Simulation summary

mBEEF gives cubic krypton (Kr) (Fm-3m) (at 2 GPa) a CBM effective mass of 0.44 mₑ. Experimentally, Kr (solid, Fm-3m) at ambient pressure has an electron mass of 0.5 m_e (from Wannier series of methyl iodide impurity, impurity absorption spectra). DFT (PBEsol) gives orthorhombic Nb3C (Cmcm) a density of states N(E) averaged over approximately EF ± 0.2 eV of 0.484 states/eV per atom.